First-principles data

1. Ti2ZrHfSi4 (#2), indium substitutional on silicon (In_Si) (next to 1 Hf, 2 Si, 4 Ti and 2 Zr), 1 of 16 replaced: PBEsol density of states within about 0.4 eV of the Fermi energy 0.385 states/eV per atom
2. LaOs4As12 (Im-3), neutral Os vacancy, 34-atom cell: r2SCAN density of states within about 0.4 eV of the Fermi energy 0.184 states/eV per atom
3. Si2GeC (#115): r2SCAN+rVV10 density of states within about 0.4 eV of the Fermi energy 0.128 states/eV per atom
4. TaSTe (#119): AM05 (remark: doubtful) density of states within about 0.4 eV of the Fermi energy 0.623 states/eV per atom